First-principles data

| formula | method | shortest Ag-Ag contact [angstrom] |
|---|---|---|
| Σ5(310) symmetric tilt grain boundary with tilt axis [001] in fcc silver | r2SCAN meta-GGA | 2.65 |